First-principles data

crystal & symmetry & theory & result \\
\hline
AlTi$_{3}$N & Pm$\bar{3}$m & SevenNet-l3i5 (machine-learned potential) & V/N 14 Å³ per atom \\
TiSi$_{3}$O$_{8}$ & C2 & DFT-PBEsol & V/N 17 Å³ per atom \\
CSi$_{13}$ & R3 & GFN1-xTB (tight binding) & CBM effective mass 0.43 m0 \\
ZrCo6Si6 & P6/mmm & DFT-r2SCAN & cell parameter a 4.866 Å; lattice constant c 7.469 Å; theoretical density 6.651 g cm⁻³; average distance from each atom to its closest neighbor 2.350 Å \\